Simulation summary

Within r²SCAN ΔSCF on r²SCAN+rVV10 geometries, an I atom (bonded to Si; accepting an H bond from O) of intact adsorbed SiH2I2 on am-InGaZnO₄ with a surface OH concentration of 6.9 per nm² (coverage 0.86 × 10¹⁴ cm⁻²) (remark: its lab check passed, but had no case like this; one small patch, and a learned potential made the glass; the surface is metastable, as it has a lower form; at best metastable, as a reacted form is lower) is found to have a core-level I 3d5/2 binding energy (from the vacuum level of the adsorbate-free surface, calibrated to one measured line) of 625.41 eV.